Computed values

[PBE force theorem, Monte Carlo] Fe2CuKO4 (P21), transition: Néel: T_N (magnetic force theorem) = 1447 K
[PBE force theorem, Monte Carlo] SrMnIrO6 (P312), transition: Néel: T_N (magnetic force theorem) = 278 K
[PBE force theorem, Monte Carlo] Rb2MnBr5 (P4/mmm), transition: Néel: T_N (magnetic force theorem) = 115 K
[PBE force theorem, Monte Carlo] AuMn2 (I4/mmm), transition: Néel: T_N (magnetic force theorem) = 1406 K